Formula	Symmetry	Method	Remark	ΔH_mix relative to Mg8Ga (I4/mmm) and In8Ga (I4/mmm) [meV per atom]
GaIn6Mg2	Immm	r²SCAN	doubtful: the cell and its end members may not have kept one structure	-40.24